First-principles data

Q: What does PET-OMAD-S (machine-learned potential) give for hexagonal Cd₅Sr (P6/mmm)?
A: The C44 is 5.27 GPa, the isotropic Poisson ratio (VRH) is 0.375, the longitudinal sound velocity vl (polycrystalline) is 2.700 km s⁻¹, the polycrystalline transverse sound velocity is 1.206 km s⁻¹ and the Debye temperature ΘD from the average sound velocity is 139.3 K.

Q: What does MACE-MPA-0 (machine-learned potential) give for tetragonal HgNa₂SiTe₄ (I-42m)?
A: The C44 is 3.75 GPa and the isotropic Poisson ratio (VRH) is 0.381.

Task: estimate the MACE-MPA-0 (machine-learned potential) result for AgCuAl3 (I4mm).
Answer: C44 6.45 GPa and isotropic Poisson ratio (VRH) 0.415

Q: What does PET-MAD-S 1.6 (machine-learned potential) give for Na2GaAlO4 (I-4)?
A: The C44 is 62.49 GPa, the isotropic Poisson ratio (VRH) is 0.302, the longitudinal sound velocity vl (polycrystalline) is 6.094 km s⁻¹, the polycrystalline transverse sound velocity is 3.247 km s⁻¹ and the Debye temperature ΘD from the average sound velocity is 465.6 K.

Q: What does rVV10 give for SiSbTe3 (R-3)?
A: The C44 is 12.27 GPa and the isotropic Poisson ratio (VRH) is 0.279.

Task: estimate the PET-MAD-S 1.6 (machine-learned potential) result for LiCdAs (P63mc).
Answer: C44 21.38 GPa, isotropic Poisson ratio (VRH) 0.256, longitudinal sound velocity vl (polycrystalline) 3.989 km s⁻¹, polycrystalline transverse sound velocity 2.283 km s⁻¹ and Debye temperature ΘD from the average sound velocity 275.6 K

Q: What does PET-OMAD-S (machine-learned potential) give for hexagonal BaBiCu (P-6m2)?
A: The C44 is 19.32 GPa, the isotropic Poisson ratio (VRH) is 0.244, the longitudinal sound velocity vl (polycrystalline) is 3.086 km s⁻¹, the polycrystalline transverse sound velocity is 1.796 km s⁻¹ and the Debye temperature ΘD from the average sound velocity is 191.1 K.

Q: What does PET-OMat-S (machine-learned potential) give for tetragonal HfRuZr (I4mm)?
A: The C44 is 56.38 GPa, the isotropic Poisson ratio (VRH) is 0.304, the longitudinal sound velocity vl (polycrystalline) is 4.573 km s⁻¹, the polycrystalline transverse sound velocity is 2.427 km s⁻¹ and the Debye temperature ΘD from the average sound velocity is 303.1 K.

Task: estimate the PET-MAD-S 1.6 (machine-learned potential) result for trigonal C₄GeSi₃Sn₂ (P3m1).
Answer: C44 86.30 GPa, isotropic Poisson ratio (VRH) 0.233, HV (empirical estimate) 13.89 GPa, longitudinal sound velocity vl (polycrystalline) 7.218 km s⁻¹, polycrystalline transverse sound velocity 4.259 km s⁻¹ and Debye temperature ΘD from the average sound velocity 576.4 K

Task: estimate the MACE-MPA-0 (machine-learned potential) result for tetragonal Au₂Sc₃Zn (P4/mmm).
Answer: C44 49.58 GPa, isotropic Poisson ratio (VRH) 0.278, longitudinal sound velocity vl (polycrystalline) 3.923 km s⁻¹, polycrystalline transverse sound velocity 2.176 km s⁻¹ and Debye temperature ΘD from the average sound velocity 268.5 K

Q: What does GFN1-xTB (tight binding) give for Ga4P2AsSb (P-4m2)?
A: The C44 is 36.48 GPa, the isotropic Poisson ratio (VRH) is 0.299, the HV (empirical estimate) is 4.412 GPa, the longitudinal sound velocity vl (polycrystalline) is 4.714 km s⁻¹, the polycrystalline transverse sound velocity is 2.524 km s⁻¹ and the Debye temperature ΘD from the average sound velocity is 289.6 K.

Task: estimate the SevenNet-l3i5 (machine-learned potential) result for tetragonal Br₅NiRb₂ (I4mm).
Answer: C44 4.76 GPa, isotropic Poisson ratio (VRH) 0.353, longitudinal sound velocity vl (polycrystalline) 2.109 km s⁻¹, polycrystalline transverse sound velocity 1.004 km s⁻¹ and Debye temperature ΘD from the average sound velocity 102.2 K

Q: What does PET-MAD-S 1.6 (machine-learned potential) give for In2PbBr6 (R3)?
A: The C44 is 6.28 GPa, the isotropic Poisson ratio (VRH) is 0.360, the longitudinal sound velocity vl (polycrystalline) is 1.781 km s⁻¹, the polycrystalline transverse sound velocity is 0.834 km s⁻¹ and the Debye temperature ΘD from the average sound velocity is 86.22 K.

Task: estimate the PET-OMat-S (machine-learned potential) result for tetragonal Al₄AuSi (P4/mmm).
Answer: C44 43.07 GPa, isotropic Poisson ratio (VRH) 0.333, longitudinal sound velocity vl (polycrystalline) 5.172 km s⁻¹, polycrystalline transverse sound velocity 2.587 km s⁻¹ and Debye temperature ΘD from the average sound velocity 328.5 K

Task: estimate the PET-OMAD-S (machine-learned potential) result for hexagonal CsLuO₂ (P6₃/mmc).
Answer: C44 65.11 GPa, isotropic Poisson ratio (VRH) 0.269, longitudinal sound velocity vl (polycrystalline) 4.803 km s⁻¹, polycrystalline transverse sound velocity 2.701 km s⁻¹ and Debye temperature ΘD from the average sound velocity 346.5 K

Q: What does PET-OMat-S (machine-learned potential) give for In5N3As2 (R3m)?
A: The C44 is 26.90 GPa, the isotropic Poisson ratio (VRH) is 0.338, the HV (empirical estimate) is 4.030 GPa, the longitudinal sound velocity vl (polycrystalline) is 4.223 km s⁻¹, the polycrystalline transverse sound velocity is 2.089 km s⁻¹ and the Debye temperature ΘD from the average sound velocity is 253.9 K.

Task: estimate the PBEsol result for tetragonal copper aluminium ditelluride (I-42d).
Answer: C44 34.14 GPa, highest Gamma-point phonon wavenumber of the calculated cell 315.5 cm-1, isotropic Poisson ratio (VRH) 0.308, longitudinal sound velocity vl (polycrystalline) 4.144 km s⁻¹, polycrystalline transverse sound velocity 2.180 km s⁻¹ and Debye temperature ΘD from the average sound velocity 242.3 K
As measured, CuAlTe2 (I-42d) has a Debye temperature of 303 K (chalcopyrite).

Task: estimate the PET-OMat-S (machine-learned potential) result for tetragonal CoRu₂Ta (P4/mmm).
Answer: C44 156.4 GPa, isotropic Poisson ratio (VRH) 0.306, longitudinal sound velocity vl (polycrystalline) 5.433 km s⁻¹, polycrystalline transverse sound velocity 2.872 km s⁻¹ and Debye temperature ΘD from the average sound velocity 397.4 K

Task: estimate the PET-OMAD-S (machine-learned potential) result for tetragonal BrCaCl₂SbSr₂ (P4/mmm).
Answer: C44 12.02 GPa, highest Gamma-point phonon wavenumber of the calculated cell 242.7 cm-1, isotropic Poisson ratio (VRH) 0.255, longitudinal sound velocity vl (polycrystalline) 4.002 km s⁻¹, polycrystalline transverse sound velocity 2.294 km s⁻¹ and Debye temperature ΘD from the average sound velocity 235.4 K

Q: What does PBEsol+D3(BJ) give for CsRbZnSe (F-43m)?
A: The C44 is 17.45 GPa, the isotropic Poisson ratio (VRH) is 0.293, the longitudinal sound velocity vl (polycrystalline) is 2.660 km s⁻¹, the polycrystalline transverse sound velocity is 1.440 km s⁻¹ and the Debye temperature ΘD from the average sound velocity is 149.9 K.

Q: What does PET-OMat-S (machine-learned potential) give for tetragonal Al₂GdPt₅ (I4/mmm)?
A: The C44 is 78.70 GPa, the isotropic Poisson ratio (VRH) is 0.325, the longitudinal sound velocity vl (polycrystalline) is 4.103 km s⁻¹, the polycrystalline transverse sound velocity is 2.091 km s⁻¹ and the Debye temperature ΘD from the average sound velocity is 275.4 K.

Task: estimate the Stillinger-Weber (force field) result for tetragonal Cd₄HgS₅ (I-4m2).
Answer: C44 42.43 GPa, isotropic Poisson ratio (VRH) 0.249, longitudinal sound velocity vl (polycrystalline) 4.566 km s⁻¹, polycrystalline transverse sound velocity 2.640 km s⁻¹ and Debye temperature ΘD from the average sound velocity 298.8 K

Task: estimate the MACE-MPA-0 (machine-learned potential) result for V8Pd (I4/mmm).
Answer: C44 44.78 GPa, isotropic Poisson ratio (VRH) 0.376, longitudinal sound velocity vl (polycrystalline) 6.020 km s⁻¹, polycrystalline transverse sound velocity 2.682 km s⁻¹ and Debye temperature ΘD from the average sound velocity 378.4 K

Q: What does MACE-MPA-0 (machine-learned potential) give for tetragonal AgInSc₆Zn₄ (I4/mmm)?
A: The C44 is 61.75 GPa, the isotropic Poisson ratio (VRH) is 0.256, the longitudinal sound velocity vl (polycrystalline) is 4.628 km s⁻¹, the polycrystalline transverse sound velocity is 2.652 km s⁻¹ and the Debye temperature ΘD from the average sound velocity is 324.8 K.

Q: What does PET-OMat-S (machine-learned potential) give for tetragonal LaPd₄Zn₂ (I4/mmm)?
A: The C44 is 23.95 GPa, the isotropic Poisson ratio (VRH) is 0.383, the longitudinal sound velocity vl (polycrystalline) is 3.947 km s⁻¹, the polycrystalline transverse sound velocity is 1.718 km s⁻¹ and the Debye temperature ΘD from the average sound velocity is 221.9 K.

Q: What does MACE-MPA-0 (machine-learned potential) give for BaMgTe2 (R3m)?
A: The C44 is 18.77 GPa, the isotropic Poisson ratio (VRH) is 0.298, the longitudinal sound velocity vl (polycrystalline) is 3.509 km s⁻¹, the polycrystalline transverse sound velocity is 1.883 km s⁻¹ and the Debye temperature ΘD from the average sound velocity is 192.0 K.

Q: What does PET-OMAD-S (machine-learned potential) give for tetragonal Cu₂MgSiTe₄ (I-42m)?
A: The C44 is 25.45 GPa, the isotropic Poisson ratio (VRH) is 0.346, the longitudinal sound velocity vl (polycrystalline) is 3.762 km s⁻¹, the polycrystalline transverse sound velocity is 1.824 km s⁻¹ and the Debye temperature ΘD from the average sound velocity is 202.6 K.

Task: estimate the PET-OMAD-S (machine-learned potential) result for tetragonal Cs₂GeHgSe₄ (I-4).
Answer: C44 6.13 GPa, highest Gamma-point phonon wavenumber of the calculated cell 259.0 cm-1, isotropic Poisson ratio (VRH) 0.365, longitudinal sound velocity vl (polycrystalline) 2.349 km s⁻¹, polycrystalline transverse sound velocity 1.082 km s⁻¹ and Debye temperature ΘD from the average sound velocity 112.7 K

Q: What does PET-MAD-S 1.6 (machine-learned potential) give for trigonal AlIn₂NP₂ (P3m1)?
A: The C44 is 31.44 GPa, the isotropic Poisson ratio (VRH) is 0.302, the HV (empirical estimate) is 5.994 GPa, the longitudinal sound velocity vl (polycrystalline) is 5.540 km s⁻¹, the polycrystalline transverse sound velocity is 2.953 km s⁻¹ and the Debye temperature ΘD from the average sound velocity is 360.5 K.

Q: What does SevenNet-l3i5 (machine-learned potential) give for rhombohedral Al₆O₁₂Te (R-3)?
A: The C44 is 133.8 GPa, the isotropic Poisson ratio (VRH) is 0.279, the longitudinal sound velocity vl (polycrystalline) is 8.636 km s⁻¹, the polycrystalline transverse sound velocity is 4.778 km s⁻¹ and the Debye temperature ΘD from the average sound velocity is 752.9 K.

Task: estimate the PET-OMat-S (machine-learned potential) result for Rb2NaTeH (P4/mmm).
Answer: C44 13.93 GPa, isotropic Poisson ratio (VRH) 0.237, longitudinal sound velocity vl (polycrystalline) 2.933 km s⁻¹, polycrystalline transverse sound velocity 1.722 km s⁻¹ and Debye temperature ΘD from the average sound velocity 178.7 K

Task: estimate the SevenNet-0 (machine-learned potential) result for trigonal Ga₂N₂NbZr₃ (P3m1).
Answer: C44 52.96 GPa, isotropic Poisson ratio (VRH) 0.365, longitudinal sound velocity vl (polycrystalline) 5.472 km s⁻¹, polycrystalline transverse sound velocity 2.523 km s⁻¹ and Debye temperature ΘD from the average sound velocity 336.0 K